Simulation summary

HSE run on Mg4SrS5 (R-3m) finished: calculated energy band gap = 3.38 eV
HSE run on AgCsI3 (I4/mmm) finished: calculated energy band gap = 0.00 eV